Calculated properties

compound, symmetry, system, theory, remark, result
zinc blende gallium(III) phosphide, -, "silicon substitutional on gallium adjacent to a vacancy on the gallium sublattice, charge 0, spin 1, about Cs symmetry, nucleus: Si with 4 P at 2.23 to 2.30 Å, part of the defect, 4.55 Å from the atom with the most spin", PBEsol on HSE06 geometries, -, integrated spin magnetization in the atom's Voronoi volume 0.001 electrons
surface obtained by adding 14.5 O atoms per nm² to bare Al(111), -, "recoil ejection of Al from the surface, Al kicked along the outward surface normal, bonded to the surface by 9 Al-Al and 3 Al-O bonds, 0.72 Å beneath the topmost atom, 0.83 nm² supercell, T = 0 K", r2SCAN molecular dynamics, "this method missed its lab check on differences between elements' cohesive energies; from the kinematics of one elastic head-on hit from behind, so not a sputtering threshold", kinematic minimum of the He ion energy for producing the threshold recoil 22.2 eV; kinematic minimum of the Ne ion energy for producing the threshold recoil 10.2 eV; kinematic minimum of the Ar ion energy for producing the threshold recoil 10.4 eV; kinematic minimum of the Kr ion energy for producing the threshold recoil 13.5 eV; kinematic minimum of the Xe ion energy for producing the threshold recoil 17.6 eV; lowest primary electron energy able to impart the threshold recoil 111 keV
amorphous 2:1:2 indium-gallium-zinc oxide, -, "O atom (bonded to 3 In; 2.81 Å from the defect) at an O vacancy (charge 0; the missing O was bonded to 1 In, 1 Ga and 1 Zn; nearest metals Ga at 1.6 Å, In at 1.6 Å, Zn at 2.0 Å, In at 3.3 Å and Zn at 3.4 Å)", DFT-r2SCAN, not checked against measurements; a learned potential made the glass; with the core hole its sign may differ, initial-state O 1s core-level binding energy shift relative to the O average in the defect-free film -0.21 eV; initial-state O 1s core-level binding energy shift relative to the same atom in the defect-free structure 0.12 eV
Mo3Al, Pm-3n, "Cr3Si-type structure, in tension along [111], other stresses relaxed", DFT-r2SCAN, -, strain energy at 1% tensile strain 1.3 meV atom⁻¹; strain energy at 2.5% tensile strain 8.2 meV atom⁻¹; strain energy at 5% tensile strain 31.4 meV atom⁻¹; strain energy at 7.5% tensile strain 67.7 meV atom⁻¹; strain energy at 10% tensile strain 115.1 meV atom⁻¹; strain energy at 12.5% tensile strain 171.6 meV atom⁻¹
4H-carborundum, -, "palladium substitutional on carbon, 4H, C(h) site, neutral defect, directionally averaged", r2SCAN + T-matrix and Boltzmann transport, this method missed its lab check, concentration of defects at which the phonon thermal conductivity at room temperature falls by 10% 1.2e+18 cm⁻³; concentration of defects at which the phonon thermal conductivity at room temperature falls by 50% 3.2e+19 cm⁻³
[VF5(H2O)](aq) + e⁻ ⇌ [VF5(H2O)]⁻(aq), -, -, PBE0-D3(BJ)/SMD//B3LYP-D4 with no outer waters and a literature proton hydration energy, the same calculation in ωB97M-V/SMD missed its lab check; the method's mean absolute error on like measurements is 0.38 V, standard reduction potential E° versus the standard hydrogen electrode 2.20 V
amorphous 4:1:1 indium-gallium-zinc oxide, -, "O atom (bonded to 2 In, 1 Ga and 1 Zn; 3.35 Å from the defect) at two interstitial H from a split H2 (charge 0; as one H on metal and a hydroxyl; the metals nearest to either H are In at 1.8 Å, In at 2.6 Å, In at 2.6 Å, In at 2.6 Å and In at 2.7 Å)", HSE06 on r2SCAN geometries, such values missed their lab check; a learned potential made the glass, ¹⁷O quadrupolar coupling constant C_Q 1.79 MHz
"Si0.5Ge0.5(100)-p(2×2) buckled-dimer surface, no adsorbates", -, "etch step CHF3(g) → CHF2 (on 1 Ge) + F (on 1 Si) (CHF3 breaking its C-F bond), simulation box with 1.22 nm² in-plane area", transition-state theory on HSE06-D3(BJ)//r2SCAN+rVV10, not checked against measurements; one random arrangement of the alloy, log10 of the reaction rate per free site in s⁻¹ from the gas phase at 1 Torr and 25 °C -8.4; log10 of the reaction rate per free site in s⁻¹ from the gas phase at 1 Torr and 250 °C -4.0; log10 of the reaction rate per free site in s⁻¹ from the gas phase at 1 Torr and 600 °C -1.4; log10 of the rate constant in s⁻¹ for reaction from the adsorbed state at 25 °C -1.4; log10 of the rate constant in s⁻¹ for reaction from the adsorbed state at 250 °C 4.2
α-cristobalite SiO2(101) with 4.9 single silanols per nm², -, "band of the Si-O stretch of OH bonded to Si (mixed with the bend of OH bonded to Si; motion of the slab's own bonds; one mode per cell) at the reacting site before the step Hf-O-H* + Ti(OMe)4 → Hf-O-Ti(OMe)3* + MeOH (earlier: HfCl4 binds at O-H and loses Cl as HCl, then H2O replaces the grafted group's Cl with OH, releasing HCl (three times)), 1.6 nm² cell", r2SCAN+rVV10, such values missed their lab check in r2SCAN+rVV10, wave number (harmonic) 934 cm-1
HF adsorbed on Co/Si-terminated CoSi2(110), -, -, r2SCAN+rVV10//rev-vdW-DF2, the same calculation in rev-vdW-DF2 missed its lab check on binding energies, free energy of adsorption with harmonic vibrational contributions at 200 °C and 10 Pa 0.63 eV; free energy of adsorption with harmonic vibrational contributions at 300 °C and 10 Pa 0.82 eV; free energy of adsorption with harmonic vibrational contributions at 400 °C and 10 Pa 1.00 eV
aqueous oxidation of the Si-As bond of SiH2(OH)-AsH2 (a cluster model of arsenic-doped silicon) by peracetic acid with HF, -, "3 more explicit waters, c(etchant) = 1 mol/L, etchant preassembled, oxidation in multiple steps", LC-ωPBE-D3(BJ)/SMD//B3LYP-D4, this method missed its lab check, "ΔGRC relative to isolated reactants (T = 25 °C) 13.7 kJ mol⁻¹; relative Gibbs energy of TS1 (Si-O bond forming and H transfer, 25 °C, separated reactants taken as zero) 67.9 kJ mol⁻¹; relative Gibbs energy of the intermediate adduct (25 °C, separated reactants taken as zero) 67.6 kJ mol⁻¹; ΔG(TS2) vs. separated reactants, As–O bond forming, Si–As and O–O bonds breaking, 2 H transfers, T = 25 °C 98.0 kJ mol⁻¹; free energy of the product complex with respect to the isolated reactants at 25 °C -377.4 kJ mol⁻¹"
"indium gallium oxide (amorphous, 1 In per 2 Ga)", -, "In atom (with a share of the trapped electrons; neighbours O at 2.13, 2.24, 2.27 and 2.44 Å; nearest metal In at 2.94 Å; 1.9 Å from the defect) at an O vacancy holding one H (charge -1; as H on metal; the missing O was bonded to 2 In and 1 Ga; nearest metals In at 1.9 Å, In at 1.9 Å, Ga at 1.9 Å, In at 3.3 Å and Ga at 3.5 Å)", DFT-r2SCAN, "not checked against measurements; a learned potential made the glass; metals trap two of the electrons, and in HSE06 such forms are almost never as stable as charge +1; without the cell's charged background, about 0.2 eV higher per unit of positive charge; with the core hole its sign may differ", initial-state In 1s core-level binding energy shift relative to the In average in the defect-free film 0.26 eV; initial-state In 1s core-level binding energy shift relative to the same atom in the defect-free structure 0.25 eV